First-principles data

According to AM05, a thin (100)-oriented layer of YInGaN3 (thickness ≈ 11 Å, indices referred to the ordered cell) has an ionization energy of 5.56 eV.

At the DFT-r2SCAN level, a thin (100)-oriented layer of CaCuP2 (roughly 10 angstroms thick, using the ordered phase's crystallographic axes, outermost calcium atoms replaced by lanthanum) shows a work function of 4.07 eV.

At the SOGGA level, a nanosheet of plutonium trichloride shows a largest spin moment on one atom of 4.999 μB.

According to DFT-HSE06, tantalum replacing molybdenum (8-fold site) in Nb3WMo4 (P4/mmm) (x_Ta = 25%) has a density of states within about 0.4 eV of the Fermi level of 0.606 states/eV per atom.